{"formula": "the gas-phase reaction Pb(OEt)4 → Pb(OH)(OEt)3 + C2H4", "xc": "ωB97M-V//PBE0-D3(BJ)", "remark": "not checked against measurements", "molar enthalpy of reaction, Δ_rH_m, at 298 K [kJ mol⁻¹]": 59.0, "reaction Gibbs energy, Δ_rG, at T = 298 K and p = 1 bar [kJ mol⁻¹]": 9, "reaction Gibbs energy, Δ_rG, at T = 500 K and p = 1 bar [kJ mol⁻¹]": -28, "reaction Gibbs energy, Δ_rG, at T = 700 K and p = 1 bar [kJ mol⁻¹]": -65}
{"formula": "the gas-phase reaction cyclo[C(CH2CH3)CH2CH2CH2CH] → cyclo[C(CH2CH3)CHCH2CHCH] + H2", "xc": "RPBE//PBE0-D3(BJ)", "remark": "not checked against measurements", "298 K enthalpy of reaction [kJ mol⁻¹]": 80.3}
{"formula": "the gas-phase reaction Hf(MeCp)2(CH3)2 + cyclo[CH2SiH2CH2SiH2] → Hf(CH2SiH2CH2SiH2CH3)(MeCp)2(CH3)", "case": "second reactant: a molecular model of a carbosilane ring of two Si; surface modeled: a low-k organosilicate", "xc": "PW6B95-D3(BJ)//ωB97X-D3(BJ)", "remark": "not checked against measurements", "H(products) − H(reactants) at 298 K [kJ mol⁻¹]": -107.2}
{"formula": "gas-phase reaction Al(dmap)Cl2 → Al(CH3N(CH2)CH3)Cl2 + CH3CHO", "case": "dmap: 1-dimethylamino-2-propoxide", "xc": "ωB97M(2)//PBE0-D3(BJ)", "remark": "not checked against measurements", "298 K enthalpy of reaction [kJ mol⁻¹]": 274.0}
{"formula": "gas-phase reaction Hf(MeCp)2(CH3)2 + SiH3NHSiH3 → Hf(N(SiH3)2)(MeCp)2(CH3) + CH4", "case": "second reactant: a molecular model of an imide bridge; surface modeled: silicon nitride", "xc": "PBE0-D3(BJ)//ωB97X-D3(BJ)", "remark": "not checked against measurements", "H(products) − H(reactants) at 298 K [kJ mol⁻¹]": -129.6}
{"formula": "formation of IrH(CH2CHCH2)Cl(CO)3 from Ir(CH2CHCH2)(CO)3 and HCl by gas-phase oxidative addition", "xc": "PBE0-D3(BJ)//ωB97X-D3(BJ)", "remark": "the same calculation in ωB97M-V missed its lab check on transition metals' reaction enthalpies; the path may end in a higher isomer of the product", "H(products) − H(reactants) at 298 K [kJ mol⁻¹]": -16.0}
{"formula": "the gas-phase reaction PH2(OH) → PH + H2O", "xc": "r2SCAN-D4//PBE0-D3(BJ)", "remark": "not checked against measurements", "molar enthalpy of reaction, Δ_rH_m, at 298 K [kJ mol⁻¹]": 194.8}
{"formula": "gas-phase reaction CH3CH(CH3)NCCH2 → CH3CHCH2 + CH2CNH", "xc": "r2SCAN+rVV10//PBE0-D3(BJ)", "remark": "not checked against measurements", "298 K enthalpy of reaction [kJ mol⁻¹]": 89.5}
{"formula": "oxidative addition of CH3CH2I to Ir(acac)(CO)2 to form Ir(C2H5)(acac)I(CO)2 in the gas phase", "case": "acac: acetylacetonate", "xc": "PW6B95-D3(BJ)//ωB97X-D3(BJ)", "remark": "the same calculation in ωB97M-V missed its lab check on transition metals' reaction enthalpies; the path may end in a higher isomer of the product", "H(products) − H(reactants) at 298 K [kJ mol⁻¹]": -60.9}
{"formula": "gas-phase reaction Ru(chd)(CO)2 + C6H5OH → RuH(OC6H5)(chd)(CO)2", "case": "second reactant: a molecular model of a phenolic hydroxyl; surface modeled: an oxidised carbon mask, or a resist; chd: 1,3-cyclohexadiene", "xc": "PW6B95-D3(BJ)//ωB97X-D3(BJ)", "remark": "not checked against measurements", "H(products) − H(reactants) at 298 K [kJ mol⁻¹]": -13.2}
{"formula": "the gas-phase reaction Al(C2H5)2(CH3O) → AlH(C2H5)(CH3O) + C2H4", "xc": "PBE0-D3(BJ)", "remark": "the same calculation in ωB97M-V missed its lab check", "298 K enthalpy of reaction [kJ mol⁻¹]": 133.8, "ΔS_reaction (T = 298 K, P = 1 bar) [J/(mol K)]": 146}
{"formula": "gas-phase reaction SiH4 → SiH2 + H2", "xc": "r2SCAN-D4//PBE0-D3(BJ)", "molar enthalpy of reaction, Δ_rH_m, at 298 K [kJ mol⁻¹]": 255.1}
{"formula": "gas-phase ligand exchange Ir(acac)(cod) + AlH3 → IrH(cod) + AlH2(acac)", "case": "acac: acetylacetonate, cod: 1,5-cyclooctadiene", "xc": "PW6B95-D3(BJ)//ωB97X-D3(BJ)", "remark": "not checked against measurements", "H(products) − H(reactants) at 298 K [kJ mol⁻¹]": -69.9}
{"formula": "gas-phase reaction WOCl → WCl + O", "xc": "ωB97M(2)//PBE0-D3(BJ)", "remark": "not checked against measurements", "298 K enthalpy of reaction [kJ mol⁻¹]": 749.2}
{"formula": "gas-phase reaction Hacac → CH3CCC(CH3)O + H2O", "case": "Hacac: acetylacetone (enol)", "xc": "RPBE//PBE0-D3(BJ)", "remark": "not checked against measurements", "298 K enthalpy of reaction [kJ mol⁻¹]": 159.0}
{"formula": "addition MoO2I2(g) + SiH4(g) → MoH(O)(SiH3O)I2(g)", "xc": "CCSD(T)//ωB97X-D3(BJ)", "remark": "not checked against measurements", "H(products) − H(reactants) at 298 K [kJ mol⁻¹]": -52.4}